crystal & symmetry & theory & elastic constant C44 [GPa] & Poisson's ratio (Hill average) & longitudinal speed of sound in a polycrystal [km/s] & transverse speed of sound in a polycrystal [km/s] & elastic Debye temperature [K] \\
\hline
V3AlC2 & #194 & PET-MAD-S 1.6 (machine-learned potential) & 163.7 & 0.168 & 8.617 & 5.444 & 804.9 \\